First-principles data

Calculations on the $\mathrm{Ga_{Si}}$ defect in AlCo$_{2}$Si in Fm$\bar{3}$m, #225 (sublattice concentration 1/8) with SevenNet-0 (machine-learned potential) yield a substitution energy of 0.5 eV. With PBEsol, we obtain for NbTi5C6 in C2/m (remark: without LO-TO splitting) a maximum zone-center phonon frequency (no LO-TO splitting) of 745 cm-1. With HSE06, we obtain for the Cu$_{2}$CaSrAs$_{2}$ (11$\bar{2}$0) surface in P$\bar{3}$m1, #164 (6.3 Å thick layer) an ionisation energy of 4.3 eV. With HSE06, we obtain for the Pd$_{4}$ScAs$_{2}$ (0 0 1) surface in P4$_{2}$/mnm, #136 (10.0 Å thick layer) (remark: doubtful: it includes the strain energy of another functional's geometry) a specific surface energy of 1.2 J/m2. Calculations on the neutral $\mathrm{V_{La}}$ defect in Rh$_{4}$ScLa$_{2}$P$_{3}$ in P$\bar{4}$m2, #115 (30-atom simulation cell) with PBEsol yield an electronic density of states near the Fermi level (within about 0.4 eV) of 0.547 states/eV per atom. Calculations on the $\mathrm{Te_{I}}$ defect (next to 2 Ca and 1 Sr) in a sheet of CaSr$_{2}$I$_{6}$ (sublattice concentration 1/18) with HSE06 yield an ionisation energy of 6.6 eV. With PBEsol+DMFT, we obtain for Si substituting for Cu in B2 PdCu in Pm-3m (25% Si) a max. long-lived d moment (PM state) of 0.000 μ_B and a maximum instantaneous local moment of a d shell of 0.641 μ_B. Calculations on the VCaGe$_{3}$ (10$\bar{1}$0) surface in P6$_{3}$/mmc, #194 (10.6 Å thick layer) with HSE06 yield a calculated E$_{g}$ of 0.0 eV. With HSE06, we obtain for the $\mathrm{As_{Te}}$ defect (site 1 of 3) in Hg$_{6}$SeTe$_{5}$ in P2, #3 (sublattice concentration 1/10) (remark: doubtful: it includes the strain energy of another functional's geometry) a substitution energy of 1.4 eV. With PBEsol, we obtain for the $\mathrm{Ga_{Ge}}$ defect in Co$_{6}$BGe$_{2}$ in P$\bar{6}$2m, #189 (sublattice concentration 1/6) a substitution energy of 0.1 eV. With PBEsol, we obtain for Ga$_{2}$Zn$_{3}$Ge$_{3}$N$_{8}$ in P$\bar{4}$, #81 a calculated largest eigenvalue gap in the neighborhood of the Fermi level of 1.345 eV and a calculated ε(lowest unoccupied) − ε(highest occupied) of 1.345 eV. Calculations on Mo$_{3}$W$_{6}$Nb$_{2}$ in C2/m, #12 with PET-OMAD-S (machine-learned potential) yield a mean atomic volume of 16 Å³ per atom.